Simulation summary

With hybrid DFT (HSE06), we obtain for C on N's site next to Mg on Al's site in wurtzite AlN (P63mc) (charge +1, spin 1/2, about C1 symmetry, nucleus: Al with 4 N at 1.87 to 1.99 Å, 3.0 Å from the atom with the most spin) (remark: this charge is never the stable one; the isotropic part lacks core polarization) a ²⁷Al isotropic hyperfine coupling constant of 24.7 MHz and a ²⁷Al anisotropic hyperfine constant b (A∥ = a + 2b) of 2.63 MHz.
Calculations on the C–Cl complex (C_O–Cl_O) in alpha-Al2O3 (R-3c, no. 167) (charge 0, spin 1/2, about C1 symmetry, nucleus: Al with 5 O at 1.84 to 2.22 Å and 1 C at 1.97 Å, 1.97 Å from the atom with the most spin) with hybrid DFT (HSE06) (remark: the isotropic part lacks core polarization) yield a ²⁷Al isotropic hyperfine coupling constant of 29.5 MHz and a ²⁷Al anisotropic hyperfine constant b (A∥ = a + 2b) of 4.47 MHz.